Simulation summary

Q: What does LDA give for RbBrF2 (P6_3/mmc, #194) (remark: without LO-TO splitting)?
A: The maximum zone-center phonon frequency (no LO-TO splitting) is 528 cm-1.

Task: estimate the PET-MAD-S 1.6 (machine-learned potential) result for Sc3In2N5 (C2/m, #12) (remark: without LO-TO splitting).
Answer: maximum zone-center phonon frequency (no LO-TO splitting) 602 cm-1